Compound	Symmetry	Method	Frequency of the highest phonon mode [cm^-1]	ω_LO,max at Γ [cm^-1]	Mean phonon frequency [cm^-1]	T_D derived from the average phonon frequency [K]	Largest phonon DOS gap [cm^-1]	Zero-point vibrational energy [meV per atom]
beta-Al2TiO5	Cmcm	DFT-r2SCAN	957	957	457	877	0	85.0